First-principles data

W2GeSi3 in Amm2
functional: PBEsol
remark: without LO-TO splitting
highest optical phonon frequency at Γ: 423 cm-1

PtNi3Al4 in Cmmm, No. 65
functional: PBEsol
remark: without LO-TO splitting
highest optical phonon frequency at Γ: 388 cm-1

Sn2Si3C4Ge in R3m, No. 160
functional: PBEsol
remark: without LO-TO splitting
highest optical phonon frequency at Γ: 816 cm-1

Fe2CoNi in Pmmm, No. 47
functional: PET-OMat-S (machine-learned potential)
remark: without LO-TO splitting
highest optical phonon frequency at Γ: 284 cm-1

TiIrO4 in Cmmm
functional: SevenNet-l3i5 (machine-learned potential)
remark: without LO-TO splitting
highest optical phonon frequency at Γ: 730 cm-1

Zr2SnSiO8 in I-4m2, No. 119
functional: PBE
remark: without LO-TO splitting
highest optical phonon frequency at Γ: 901 cm-1

PdAuSn6Bi2 in P2, No. 3
functional: PET-MAD-S 1.6 (machine-learned potential)
remark: without LO-TO splitting
highest optical phonon frequency at Γ: 138 cm-1

WMoGeSi3 in Amm2, No. 38
functional: PBEsol
remark: without LO-TO splitting
highest optical phonon frequency at Γ: 416 cm-1